DFT results

SevenNet-l3i5 (machine-learned potential) run on trigonal Pd3Co11 (#156) finished: elastic stiffness coefficient c44 = 60.56 GPa, Poisson's ratio (Voigt–Reuss–Hill average) = 0.356
PET-MAD-S 1.6 (machine-learned potential) run on TaVWSi6 (Fmm2) finished: formation energy per atom = -0.35 eV atom⁻¹
SevenNet-l3i5 (machine-learned potential) run on CsAg2Br2Cl (Ama2) finished: formation energy per atom = -0.96 eV atom⁻¹
HSE06 hybrid DFT run on monoclinic InSc2Y3N6 (#8), phosphorus incorporated on the nitrogen sublattice (PN) (next to 2 In, 3 Sc and 1 Y), site fraction 1/12 finished: calculated largest spacing between adjacent energy levels near the Fermi level = 1.322 eV, calculated HOMO-LUMO gap = 1.322 eV
DFT (PBEsol) run on monoclinic Nb3Ta3Hf2C8 (#12), zirconium incorporated on the hafnium sublattice (ZrHf), site fraction 1/4 finished: density of states within about 0.4 eV of the Fermi energy = 0.312 states/eV per atom
AM05 run on CaC2-type barium peroxide, hafnium incorporated on the barium sublattice (HfBa), site fraction 1/16 (remark: doubtful: it includes the strain energy of another functional's geometry) finished: substitution energy E_sub = -1.35 eV
r2SCAN+SOC run on La2Ir2Cu (C2/m), neutral Cu vacancy, 30-atom cell, from the pure elements (remark: doubtful: it includes the strain energy of another functional's geometry) finished: formation enthalpy = 1.06 eV
DFT-LDA run on SrTa4O11 (P6322), Sb substituting for Ta (site 1 of 2), 1 in 8 (remark: doubtful: it includes the strain energy of another functional's geometry) finished: substitution energy E_sub = 5.12 eV